| Crystal | Space group | Theory | Result |
|---|---|---|---|
| LuBiO4 | C2/c | DFT-r2SCAN | ∂Eg/∂p 15.6 meV/GPa; calculated volume deformation potential of the band gap aV -2.28 eV; calculated aV (lowest direct gap) -2.38 eV; bulk modulus 146 GPa |
| tetragonal YZr2In | P4/mmm, tetragonal | DFT-r2SCAN | plasma frequency ωp 2.84 eV; square root of the mean-square Fermi velocity 2.92 ×10⁵ m/s; interconnect figure of merit ρλ 20.2 ×10⁻¹⁶ Ω m²; lowest Drude plasma frequency 2.71 eV; plasma frequency along the direction where it is highest 3.08 eV; ρλ product along the best axis 18.8 ×10⁻¹⁶ Ω m² |
| monoclinic CuHgMn2O6 | C2/m, monoclinic | r2SCAN+U | nearest-neighbour Mn–O distance 1.83 Å; nearest-neighbour Cu–O distance 1.94 Å; nearest-neighbour Hg–O distance 2.04 Å |
| monoclinic Cu3Ti2Nb2O12 | C2/m, monoclinic | r2SCAN+U | titanium electric field gradient (Vzz) -1.25 ×10²¹ V/m²; Ti-site field-gradient asymmetry parameter 0.89; unsigned quadrupole coupling constant (QCC) of Ti 7.47 MHz; highest Ti NQR frequency 1.46 MHz; niobium electric field gradient (Vzz) -2.80 ×10²¹ V/m²; Nb-site field-gradient asymmetry parameter 0.90 |
| orthorhombic Ba2NiPdIn4 | Amm2, orthorhombic | DFT-r2SCAN | unsigned quadrupole coupling constant (QCC) of Pd 119 MHz; highest Pd NQR frequency 35.8 MHz |
| tetragonal KLi2CuI4 | I-42m, tetragonal | r2SCAN+rVV10 | energy above the convex hull 52 meV atom⁻¹; E_coh 2.87 eV atom⁻¹; crystal density 4.04 g/cm³; SOC-corrected formation energy -1.088 eV atom⁻¹ |
| monoclinic C6H6ClN5 | P21, monoclinic | r2SCAN+rVV10 shifted to the HSE06 gap | n∞ 1.80; electronic contribution to the dielectric constant 3.23; refractive index at a wavelength of 589 nm 1.85; long-wavelength birefringence 0.320; birefringence (λ = 589 nm) 0.361; Abbe's number 20 |
| YRuIr | Imma | DFT-HSE06 | calculated band-gap energy 0.00 eV |